Computed values

- φ-AgIn2 [I4/mcm]: OFR2 density of electronic states g(E) within roughly 0.4 eV on either side of the Fermi level 0.400 states/eV per atom
- alpha-UH2O4, neutral O self-interstitial (O_i), simulation box of 56 atoms: HISS calculated maximum gap around the Fermi energy 4.829 eV, calculated E_LUMO − E_HOMO 4.829 eV